- germanium (100) surface in the 2×1 reconstruction with one hydrogen atom at each end of every dimer, etch step (*Ge)GeF3 + HF(g) + HF(g) → *GeH + GeF4(g) + HF(g) (HF breaking the last Ge-Ge back bond, with a second HF as the proton's relay; once the site has reacted with 2 HF), cell area 1.28 nm²: rev-vdW-DF2//r2SCAN+rVV10 (remark: not checked against measurements) co-adsorption energy of both molecules before reaction (negative if bound) -0.76 eV, reaction energy (from the separated reactants to the separated products, at the best site found) 0.58 eV
- the gas-phase ion-pair formation e⁻ + TaCl4(NEtMe) → TaCl3(NEtMe)⁺ + Cl⁻ + e⁻: ωB97M-V//ωB97X-D3(BJ) (remark: not checked against measurements) thermochemical threshold energy at 0 K 6.56 eV